Simulation summary

Pd$_{2}$Ge$_{2}$S$_{4}$TeSe (Cm, monoclinic) by r2SCAN+rVV10 => m$_{h}$* (harmonic average over directions) 0.971 mₑ, mixing energy relative to PdGeS$_{2}$Se and PdGeS$_{2}$Te in the C2/m structure 2.354 meV per atom
TiPt5 (Cmmm), (100) surface, 9.7 Å film by r2SCAN meta-GGA => mean nearest-neighbour distance 2.667 Å, slab thickness d between the centres of the outermost atoms 7.664 Å, smallest interatomic separation 2.603 Å
CaCuBi(010) surface (Pnma, orthorhombic), 11.5-Å-thick slab by DFT (PBEsol) => mean nearest-neighbour distance 2.798 Å, slab thickness d between the centres of the outermost atoms 9.651 Å, smallest interatomic separation 2.700 Å
Pt2Ni3Al5 (P4/mmm), (110) surface, 4.2 Å film by HSE06 hybrid DFT => DOS near E$_{F}$ (about ±0.2 eV) 0.485 states/eV per atom